Calculated properties

Within DFT-r2SCAN, atokite (Pd$_{3}$Sn) is found to have an electron occupation of the 4d subshell per palladium atom of 9.4, an E$_{F}$-referenced center of mass of the occupied Pd 4d partial DOS of -2.61 eV, an electron occupation of the 5s subshell per tin atom of 1.4, an E$_{F}$-referenced center of mass of the occupied Sn 5s partial DOS of -7.37 eV, an electron occupation of the 5p subshell per tin atom of 2.4 and an E$_{F}$-referenced center of mass of the occupied Sn 5p partial DOS of -4.12 eV.